Q: What does r2SCAN give for the (100) surface of Ti2V2CN in C2/m (3.4 Å film) (remark: doubtful: the cells may be in different spin or electronic states, so their differences needn't come from the stated change)?
A: The work function is 3.49 eV.

Q: What does PBE give for a (001) slab of ordered Ta₀.₆Nb₀.₄ in C2/m, No. 12 (5.1 Å film)?
A: The work function is 3.83 eV.

Q: What does PBE+D3(BJ) give for a 2D form of molybdenum rhenium sulfide (MoReS₄) in Pmma, No. 51 (1 layer)?
A: The work function is 4.51 eV.

Q: What does r2SCAN give for the (001) surface of Ta2VC3 in Immm (13.8 Å film)?
A: The work function is 3.98 eV.

Q: What does PBEsol give for a film with its surfaces parallel to the (101) planes of Th-Ag compound Th₂Ag (about 9 Å thick, with Zn for the outermost Ag)?
A: The work function is 3.38 eV.

Task: estimate the PBEsol result for the (110) surface of Heusler TiCo2Sn in Fm-3m (8.5 Å film).
Answer: work function 4.33 eV

Q: What does PW91 give for a 2D form of niobium tungsten sulfide (NbWS₄) in Pm, No. 6 (1 layer)?
A: The work function is 5.94 eV.

Q: What does PBE give for the (010) surface of TiIrSi2 in P21/m (4.0 Å film)?
A: The work function is 4.72 eV.